CuZn2F6 (space group P21/c)
functional: r2SCAN
rms displacement at 298 K (Cu, a): 0.082 Å
rms displacement at 298 K (Cu, b): 0.116 Å
rms displacement at 298 K (Cu, c): 0.090 Å
rms displacement at 298 K (Zn, a): 0.088 Å
rms displacement at 298 K (Zn, b): 0.106 Å
rms displacement at 298 K (Zn, c): 0.093 Å

monoclinic trisodium orthoborate (space group P21/c, #14)
functional: r2SCAN
rms displacement at 298 K (Na, a): 0.107 Å
rms displacement at 298 K (Na, b): 0.114 Å
rms displacement at 298 K (Na, c): 0.119 Å
rms displacement at 298 K (B, a): 0.086 Å
rms displacement at 298 K (B, b): 0.089 Å
rms displacement at 298 K (B, c): 0.091 Å

ScAl3N4 (space group Cm)
functional: r2SCAN
rms displacement at 298 K (N, a): 0.065 Å
rms displacement at 298 K (N, b): 0.064 Å
rms displacement at 298 K (N, c): 0.063 Å

orthorhombic Y2SeS2 (space group Immm, #71)
functional: r²SCAN+rVV10
rms displacement at 298 K (S, a): 0.091 Å
rms displacement at 298 K (S, b): 0.078 Å
rms displacement at 298 K (S, c): 0.105 Å